Within PET-OMat-S+D3(BJ) (machine-learned potential), Ag2HgSiS3Te in Cm is found to have a V/N of 24 A^3/atom.

HfZrTiSe6 in P312 was studied in rev-vdW-DF2, where its V/N equals 24 A^3/atom.

Within MACE-MPA-0+D3(BJ) (machine-learned potential), Cs2WO2F4 in C2/m is found to have a V/N of 20 A^3/atom.

Hf3Zr6N in Cmc21 was studied in GGA-PBEsol, where its V/N equals 20 A^3/atom.